Relaxed structures from a DFT study of P on Sb's site at the Ga core of the 30° Shockley partial in GaSb (F-43m)

They can include metastable forms and reference structures, such as a clean host or a free molecule. Learned potentials proposed many of the starting structures, and made any amorphous part.

The defect in the dipole's cell (Ga288PSb287), relaxed in r2SCAN:
576
Lattice="23.1983 -21.2788 1.0439 21.9976 21.2788 -0.9209 0 0 17.3492" pbc="T T T"
Sb 13.516 10.183 -0.39
Ga 16.043 11.057 -0.25
Ga 31.079 11.061 -0.312
Sb 18.608 6.639 -0.198
Sb 26.134 6.621 -0.163
Ga 21.12 7.512 -0.163
Ga 28.629 7.501 -0.217
Sb 21.088 10.167 -0.177
Sb 28.595 10.152 -0.225
Ga 23.595 11.046 -0.171
Sb 16.069 13.723 -0.222
Ga 26.094 14.586 -0.164
Sb 23.717 3.083 -0.079
Ga 18.677 3.985 -0.127
Ga 26.211 3.969 -0.105
Sb 23.594 13.702 -0.133
Ga 18.594 14.597 -0.146
Sb 26.119 17.242 -0.084
Sb 18.655 17.256 -0.057
Ga 23.831 0.43 0.05
Ga 21.178 18.153 -0.027
Sb 14.02 -0.481 0.149
Ga 16.464 0.451 0.058
Ga 14.038 -3.144 0.305
Ga 29.07 -3.094 0.263
Sb 31.692 -7.498 0.431
Sb 34.221 -3.872 0.424
Ga 11.611 -6.828 0.503
Ga 34.209 -6.559 0.532
Sb 11.629 -4.214 0.51
Sb 9.081 -7.586 0.641
Ga 6.608 -3.134 0.774
Ga 36.748 -2.999 0.929
Sb 6.648 -0.455 0.935
Ga 4.21 0.478 1.047
Sb 44.592 -0.459 1.182
Ga 42.117 0.447 1.245
Sb 4.561 3.12 1.306
Sb 36.907 -0.335 1.391
Ga 7.118 3.988 1.376
Sb 7.178 6.651 1.479
Ga 37.107 3.994 1.661
Sb 37.316 6.647 1.665
Ga 9.715 7.502 1.691
Sb 12.36 3.046 1.831
Ga 32.367 7.568 1.796
Sb 32.344 10.204 1.828
Ga 12.256 11.101 1.751
P 34.834 3.248 1.864
Ga 14.868 3.977 1.948
Sb 14.812 6.637 1.861
Sb 29.895 6.631 1.937
Sb 17.312 10.179 1.933
Sb 10.367 -0.675 2.004
Ga 29.952 3.974 2.008
Sb 22.378 6.624 2.015
Ga 17.331 7.519 1.955
Ga 24.879 7.503 2.006
Sb 24.845 10.156 1.994
Ga 27.344 11.035 1.952
Ga 19.829 11.054 1.989
Sb 19.84 13.712 2.027
Sb 27.333 13.686 1.985
Ga 22.351 14.596 2.047
Sb 32.573 -0.377 2.117
Sb 19.948 3.093 2.067
Sb 27.468 3.086 2.068
Ga 22.452 3.971 2.078
Sb 22.399 17.253 2.135
Ga 24.906 18.15 2.113
Sb 25.132 -0.457 2.209
Ga 20.1 0.444 2.241
Ga 27.623 0.433 2.164
Sb 17.612 -0.449 2.288
Ga 12.736 0.438 2.262
Sb 20.249 -18.167 2.386
Ga 22.755 -17.265 2.351
Sb 22.829 -14.61 2.431
Ga 25.341 -13.722 2.442
Ga 22.825 -6.647 2.439
Sb 22.77 -3.992 2.369
Ga 17.756 -3.102 2.395
Ga 25.273 -3.109 2.372
Ga 17.818 -13.744 2.499
Sb 17.836 -11.085 2.523
Sb 25.37 -11.063 2.472
Ga 20.336 -10.192 2.474
Ga 27.887 -10.178 2.518
Sb 20.323 -7.535 2.456
Sb 27.886 -7.516 2.491
Ga 15.316 -6.661 2.537
Sb 15.275 -4.007 2.483
Sb 30.376 -3.95 2.474
Ga 32.891 -3.008 2.523
Ga 30.404 -6.617 2.572
Ga 10.337 -3.264 2.616
Ga 34.819 0.932 2.591
Sb 32.941 -11.095 2.683
Ga 12.851 -10.22 2.664
Sb 12.836 -7.578 2.696
Sb 35.477 -7.497 2.735
Ga 7.828 -6.719 2.829
Sb 7.842 -4.075 2.888
Ga 38.007 -6.639 2.974
Ga 8.109 0.451 2.994
Sb 38.056 -3.973 3.06
Ga 40.609 -3.123 3.163
Sb 3.045 -0.46 3.221
Ga 0.571 0.454 3.287
Sb 40.878 -0.469 3.394
Ga 38.409 0.394 3.494
Sb 8.43 3.067 3.53
Sb 38.478 3.084 3.724
Ga 33.724 4.119 3.838
Ga 36.111 7.565 3.846
Ga 10.998 3.885 3.923
Sb 10.994 6.576 3.893
Sb 33.608 6.738 3.948
Sb 13.517 10.183 3.948
Ga 13.515 7.503 4.004
Ga 31.097 11.049 4.024
Sb 31.265 3.096 4.127
Sb 18.601 6.632 4.141
Ga 28.64 7.514 4.109
Sb 28.601 10.165 4.109
Ga 16.039 11.068 4.087
Sb 16.056 13.737 4.116
Sb 16.154 3.091 4.161
Ga 18.67 3.975 4.215
Ga 26.213 3.969 4.232
Sb 26.146 6.623 4.171
Ga 21.114 7.509 4.176
Sb 21.089 10.165 4.159
Ga 23.597 11.048 4.167
Sb 23.604 13.706 4.202
Ga 18.583 14.599 4.198
Ga 26.109 14.592 4.173
Sb 26.156 17.251 4.25
Ga 31.284 0.419 4.287
Sb 23.721 3.087 4.258
Sb 18.634 17.257 4.293
Ga 21.154 18.153 4.317
Sb 28.817 -0.451 4.383
Sb 21.398 -0.45 4.396
Ga 16.295 0.446 4.427
Ga 23.884 0.436 4.371
Sb 23.988 -18.161 4.512
Ga 26.512 -17.262 4.527
Ga 21.512 -3.102 4.528
Sb 13.793 -0.476 4.544
Ga 18.973 -17.273 4.553
Sb 19.073 -14.618 4.647
Sb 26.591 -14.605 4.614
Ga 21.575 -13.727 4.607
Sb 21.595 -11.07 4.639
Ga 24.102 -10.183 4.636
Sb 24.09 -7.527 4.617
Ga 19.077 -6.645 4.626
Ga 26.601 -6.648 4.643
Sb 19.021 -3.992 4.561
Sb 26.549 -3.993 4.563
Ga 14.011 -3.126 4.646
Ga 29.056 -3.094 4.603
Ga 29.116 -13.724 4.68
Sb 29.155 -11.059 4.701
Ga 16.605 -10.183 4.701
Sb 16.584 -7.534 4.69
Sb 14.12 -11.084 4.798
Ga 31.681 -10.175 4.823
Sb 31.699 -7.497 4.766
Ga 11.549 -6.653 4.85
Sb 34.25 -3.876 4.76
Ga 34.218 -6.562 4.864
Sb 11.524 -3.982 4.863
Sb 9.075 -7.581 4.981
Ga 6.668 -3.147 5.105
Ga 34.908 0.761 5.12
Ga 36.813 -3.076 5.242
Sb 6.914 -0.48 5.212
Ga 4.413 0.451 5.338
Sb 44.499 -0.457 5.553
Ga 42.018 0.448 5.631
Sb 4.588 3.109 5.632
Sb 37.159 -0.456 5.671
Ga 7.132 3.98 5.694
Sb 7.188 6.645 5.803
Ga 37.349 4.068 5.934
Sb 34.875 3.237 6.049
Sb 37.364 6.705 5.993
Ga 9.721 7.501 6.021
Ga 12.254 11.102 6.088
Sb 12.321 3.027 6.189
Sb 14.799 6.621 6.205
Ga 32.372 7.537 6.164
Sb 32.351 10.182 6.175
Ga 14.849 3.954 6.294
Ga 29.983 3.984 6.285
Sb 22.382 6.625 6.35
Sb 29.889 6.635 6.271
Ga 17.322 7.51 6.293
Ga 24.884 7.501 6.338
Sb 17.308 10.172 6.265
Sb 24.845 10.154 6.331
Ga 19.828 11.047 6.325
Ga 27.344 11.029 6.291
Sb 27.328 13.679 6.33
Sb 32.767 -0.358 6.381
Sb 19.954 3.093 6.403
Sb 27.49 3.09 6.395
Ga 22.455 3.971 6.415
Sb 19.844 13.706 6.359
Ga 22.355 14.594 6.378
Ga 24.916 18.155 6.436
Ga 20.127 0.444 6.537
Ga 27.588 0.437 6.545
Sb 22.408 17.252 6.46
Sb 17.646 -0.454 6.559
Sb 25.107 -0.454 6.574
Sb 20.211 -18.164 6.713
Ga 22.728 -17.266 6.685
Sb 22.772 -3.986 6.711
Ga 17.758 -3.107 6.719
Ga 25.274 -3.105 6.712
Sb 22.818 -14.61 6.769
Ga 17.854 -13.7 6.831
Ga 25.331 -13.718 6.78
Sb 25.367 -11.059 6.809
Ga 20.353 -10.173 6.814
Sb 20.329 -7.521 6.8
Sb 27.889 -7.513 6.827
Ga 22.83 -6.64 6.78
Sb 15.278 -4.013 6.802
Sb 30.384 -3.948 6.803
Ga 32.899 -2.996 6.839
Ga 12.569 0.422 6.764
Sb 17.856 -11.053 6.863
Ga 27.885 -10.176 6.858
Ga 15.322 -6.667 6.862
Ga 30.409 -6.616 6.905
Sb 32.942 -11.097 7.018
Ga 12.851 -10.227 6.965
Sb 12.84 -7.586 6.96
Sb 35.471 -7.497 7.077
Ga 10.307 -3.26 7.142
Ga 7.822 -6.731 7.174
Ga 38 -6.645 7.33
Sb 7.819 -4.09 7.263
Sb 38.041 -3.981 7.436
Ga 40.584 -3.114 7.516
Sb 3.1 -0.453 7.48
Ga 7.936 0.476 7.501
Ga 0.622 0.455 7.561
Sb 10.29 -0.668 7.753
Sb 40.749 -0.45 7.791
Ga 38.258 0.485 7.932
Sb 8.388 3.089 7.888
Sb 38.503 3.142 8.099
Sb 10.982 6.583 8.234
Ga 36.116 7.568 8.186
Ga 10.973 3.896 8.272
Ga 33.646 4.021 8.299
Sb 33.631 6.671 8.31
Ga 13.508 7.504 8.342
Sb 13.515 10.182 8.285
Sb 28.599 10.149 8.447
Ga 31.087 11.044 8.356
Ga 16.042 11.056 8.424
Ga 31.425 0.479 8.538
Sb 16.175 3.089 8.498
Sb 31.187 3.121 8.483
Sb 18.608 6.64 8.477
Sb 26.139 6.62 8.509
Ga 21.121 7.512 8.512
Ga 28.634 7.498 8.452
Sb 21.089 10.167 8.498
Ga 23.597 11.045 8.505
Sb 16.068 13.72 8.452
Sb 23.593 13.702 8.542
Ga 18.592 14.596 8.529
Ga 26.094 14.584 8.512
Sb 23.727 3.085 8.593
Ga 18.679 3.986 8.55
Ga 26.225 3.968 8.561
Sb 26.118 17.241 8.591
Sb 18.655 17.255 8.617
Ga 21.177 18.153 8.647
Sb 21.346 -0.449 8.745
Sb 28.928 -0.443 8.682
Ga 23.837 0.432 8.723
Ga 16.464 0.451 8.733
Sb 23.992 -18.161 8.834
Ga 26.517 -17.265 8.848
Sb 14.02 -0.482 8.825
Ga 19.009 -17.268 8.92
Sb 26.594 -14.608 8.941
Ga 21.576 -13.723 8.949
Sb 19.007 -3.986 8.901
Sb 26.56 -3.984 8.898
Ga 21.501 -3.1 8.866
Ga 29.071 -3.093 8.934
Sb 19.075 -14.61 8.988
Ga 29.121 -13.736 9.009
Sb 21.602 -11.066 8.978
Sb 29.155 -11.068 9.036
Ga 16.596 -10.183 9.041
Ga 24.108 -10.18 8.976
Sb 16.569 -7.531 9.032
Sb 24.098 -7.523 8.954
Ga 19.064 -6.641 8.966
Ga 26.609 -6.641 8.979
Ga 14.039 -3.145 8.98
Sb 14.099 -11.063 9.136
Sb 31.691 -7.501 9.105
Sb 34.226 -3.872 9.099
Ga 31.679 -10.179 9.159
Ga 11.612 -6.83 9.178
Ga 34.209 -6.559 9.204
Sb 11.629 -4.216 9.185
Sb 9.085 -7.599 9.313
Ga 6.608 -3.137 9.45
Ga 36.771 -3.033 9.602
Sb 6.647 -0.457 9.61
Ga 4.209 0.478 9.721
Sb 44.587 -0.458 9.854
Ga 42.109 0.446 9.916
Sb 4.553 3.121 9.98
Ga 7.112 3.988 10.05
Sb 36.927 -0.388 10.081
Sb 7.175 6.65 10.153
Ga 37.313 4.057 10.311
Sb 37.355 6.695 10.34
Ga 9.713 7.501 10.365
Ga 12.254 11.1 10.425
Sb 12.36 3.045 10.505
Sb 34.829 3.228 10.521
Sb 14.812 6.637 10.536
Ga 32.367 7.557 10.484
Sb 32.348 10.195 10.508
Ga 14.868 3.977 10.623
Sb 29.894 6.631 10.614
Ga 17.331 7.52 10.631
Sb 17.311 10.18 10.609
Ga 27.349 11.03 10.627
Sb 10.366 -0.676 10.68
Sb 19.957 3.094 10.742
Sb 27.476 3.086 10.741
Ga 29.959 3.977 10.683
Sb 22.382 6.624 10.69
Ga 24.885 7.5 10.681
Sb 24.849 10.154 10.669
Ga 19.829 11.054 10.664
Sb 19.839 13.712 10.702
Sb 27.335 13.682 10.66
Ga 22.351 14.596 10.721
Sb 32.526 -0.433 10.801
Ga 27.633 0.433 10.836
Ga 22.464 3.97 10.754
Sb 22.398 17.253 10.81
Ga 24.905 18.15 10.788
Sb 25.139 -0.454 10.881
Ga 12.735 0.437 10.937
Ga 20.103 0.445 10.915
Ga 22.757 -17.268 11.026
Sb 22.773 -3.986 11.043
Ga 25.276 -3.105 11.046
Sb 17.614 -0.448 10.962
Sb 20.254 -18.168 11.061
Sb 22.828 -14.612 11.106
Ga 25.339 -13.726 11.116
Sb 25.366 -11.067 11.147
Ga 20.352 -10.175 11.148
Sb 20.331 -7.522 11.13
Ga 22.832 -6.64 11.113
Sb 30.355 -3.978 11.147
Ga 17.757 -3.101 11.07
Ga 17.848 -13.707 11.173
Sb 17.854 -11.058 11.198
Ga 27.882 -10.187 11.193
Sb 27.877 -7.527 11.166
Ga 15.316 -6.661 11.212
Ga 30.392 -6.638 11.247
Sb 15.276 -4.007 11.158
Ga 32.865 -3.051 11.198
Ga 12.854 -10.223 11.34
Ga 10.337 -3.266 11.291
Ga 34.81 0.714 11.348
Sb 32.939 -11.097 11.358
Sb 12.838 -7.58 11.371
Sb 35.475 -7.499 11.41
Ga 7.833 -6.73 11.503
Sb 7.844 -4.083 11.562
Ga 38.009 -6.652 11.654
Sb 38.063 -3.991 11.742
Ga 8.108 0.451 11.668
Ga 40.611 -3.127 11.84
Sb 3.044 -0.46 11.894
Ga 0.569 0.454 11.959
Sb 40.884 -0.472 12.073
Ga 38.419 0.394 12.176
Sb 8.427 3.068 12.203
Sb 38.531 3.084 12.422
Ga 36.115 7.556 12.531
Ga 10.996 3.885 12.596
Sb 10.993 6.577 12.567
Sb 13.516 10.183 12.624
Ga 33.633 4.157 12.716
Sb 33.597 6.765 12.667
Ga 13.514 7.503 12.678
Ga 31.104 11.036 12.709
Sb 16.156 3.091 12.835
Sb 31.216 3.085 12.839
Sb 18.602 6.632 12.815
Sb 26.15 6.621 12.849
Ga 21.115 7.508 12.85
Ga 28.645 7.511 12.791
Sb 21.09 10.165 12.833
Sb 28.604 10.161 12.788
Ga 23.598 11.047 12.84
Ga 16.038 11.067 12.765
Sb 16.056 13.735 12.799
Ga 26.11 14.591 12.846
Sb 23.734 3.087 12.937
Ga 18.673 3.975 12.888
Ga 26.232 3.967 12.916
Sb 23.605 13.705 12.876
Ga 18.583 14.598 12.874
Sb 26.156 17.251 12.923
Ga 23.888 0.436 13.045
Ga 31.278 0.404 12.981
Sb 18.634 17.256 12.972
Ga 21.154 18.153 12.993
Sb 28.808 -0.458 13.062
Sb 21.4 -0.448 13.069
Ga 16.296 0.446 13.101
Sb 23.981 -18.161 13.193
Ga 26.507 -17.263 13.205
Sb 19.022 -3.991 13.236
Sb 26.544 -3.996 13.239
Ga 21.514 -3.101 13.203
Sb 13.794 -0.476 13.219
Ga 19.012 -17.273 13.252
Sb 19.079 -14.615 13.323
Sb 26.589 -14.606 13.29
Ga 21.578 -13.725 13.284
Sb 21.597 -11.068 13.315
Ga 24.103 -10.184 13.312
Sb 24.088 -7.528 13.292
Ga 26.598 -6.651 13.319
Ga 19.078 -6.644 13.301
Ga 14.011 -3.126 13.321
Ga 29.05 -3.102 13.278
Ga 29.114 -13.726 13.355
Sb 29.153 -11.061 13.377
Ga 16.606 -10.182 13.378
Sb 16.585 -7.533 13.367
Sb 31.696 -7.501 13.441
Sb 34.246 -3.879 13.437
Sb 14.122 -11.089 13.475
Ga 31.68 -10.178 13.499
Ga 11.549 -6.655 13.525
Ga 34.217 -6.564 13.539
Sb 11.524 -3.984 13.537
Sb 9.079 -7.59 13.659
Ga 6.669 -3.149 13.777
Ga 36.815 -3.08 13.917
Sb 6.913 -0.481 13.885
Ga 34.902 0.713 13.865
Ga 4.412 0.451 14.011
Sb 44.505 -0.457 14.228
Ga 42.027 0.45 14.307
Sb 4.588 3.109 14.307
Sb 37.182 -0.464 14.362
Ga 7.132 3.98 14.368
Sb 7.188 6.646 14.478
Ga 37.334 4.05 14.61
Sb 37.36 6.69 14.678
Ga 9.721 7.502 14.696
Sb 34.872 3.188 14.836
Ga 12.255 11.103 14.764
Sb 12.321 3.027 14.862
Sb 14.8 6.621 14.878
Ga 32.372 7.535 14.884
Sb 17.309 10.171 14.941
Sb 32.351 10.181 14.876
Ga 14.849 3.954 14.967
Ga 29.989 3.981 15.009
Sb 22.381 6.624 15.024
Sb 29.889 6.632 14.959
Ga 17.322 7.509 14.967
Ga 24.883 7.501 15.014
Sb 24.844 10.154 15.005
Ga 19.828 11.047 14.999
Ga 27.343 11.029 14.966
Sb 19.845 13.705 15.034
Sb 27.328 13.68 15.004
Sb 32.744 -0.379 15.083
Sb 19.954 3.092 15.076
Sb 27.494 3.089 15.097
Ga 22.456 3.971 15.088
Ga 22.356 14.594 15.052
Sb 22.409 17.252 15.135
Ga 24.917 18.155 15.11
Sb 17.647 -0.454 15.233
Ga 20.127 0.443 15.211
Ga 27.58 0.434 15.223
Sb 25.101 -0.456 15.25
Sb 20.214 -18.164 15.421
Ga 22.73 -17.267 15.377
Sb 22.818 -14.611 15.448
Sb 22.77 -3.988 15.387
Ga 17.758 -3.108 15.394
Ga 25.272 -3.108 15.389
Ga 12.569 0.422 15.438
Ga 17.848 -13.708 15.506
Ga 25.331 -13.719 15.457
Sb 17.853 -11.058 15.538
Sb 25.365 -11.061 15.485
Ga 20.35 -10.177 15.489
Ga 27.883 -10.179 15.533
Sb 20.327 -7.524 15.475
Sb 27.885 -7.518 15.503
Ga 15.321 -6.668 15.538
Ga 22.828 -6.642 15.456
Sb 15.278 -4.014 15.477
Sb 30.374 -3.958 15.478
Ga 32.886 -3.013 15.517
Ga 12.851 -10.229 15.642
Sb 12.839 -7.588 15.636
Ga 30.404 -6.623 15.58
Sb 32.942 -11.096 15.694
Sb 35.471 -7.495 15.753
Ga 7.822 -6.729 15.847
Ga 10.307 -3.26 15.816
Sb 7.818 -4.089 15.935
Ga 37.998 -6.637 16.011
Sb 38.035 -3.97 16.121
Ga 40.582 -3.112 16.193
Sb 3.103 -0.453 16.155
Ga 0.626 0.456 16.238
Ga 7.936 0.477 16.174
Sb 10.29 -0.667 16.427
Sb 40.767 -0.45 16.469
Ga 38.284 0.487 16.61
Sb 8.39 3.09 16.561
Sb 38.444 3.144 16.809
Ga 10.975 3.897 16.946
Sb 10.984 6.583 16.909
Ga 36.105 7.564 16.866
Sb 33.645 6.615 17.015
Ga 13.509 7.504 17.016
Ga 31.403 0.471 17.229
Sb 16.173 3.089 17.171
Sb 31.234 3.115 17.199
Ga 33.745 3.939 17.186
Sb 21.342 -0.451 17.421
Sb 28.913 -0.447 17.361
Sb 24.001 -18.161 17.516
Ga 26.523 -17.264 17.527
Ga 21.498 -3.103 17.541
Ga 18.967 -17.269 17.618
Sb 26.597 -14.607 17.617
Ga 21.571 -13.727 17.626
Sb 24.096 -7.525 17.63
Ga 19.061 -6.645 17.641
Sb 19.005 -3.99 17.576
Sb 26.558 -3.986 17.575
Sb 19.067 -14.615 17.665
Ga 29.123 -13.734 17.685
Sb 21.598 -11.07 17.653
Sb 29.156 -11.066 17.711
Ga 16.592 -10.189 17.717
Ga 24.105 -10.182 17.652
Sb 16.567 -7.536 17.708
Ga 26.607 -6.642 17.655
Sb 14.096 -11.067 17.812
Ga 31.68 -10.178 17.835
